First-principles data

TiMo2CN2 [Cm] was studied in r²SCAN, where its enthalpy of formation equals -0.87 eV per atom.
AuAlS2 [I4/mcm] was studied in GGA-PBEsol, where its density of states N(E) averaged over approximately EF ± 0.2 eV equals 0.184 states/eV per atom.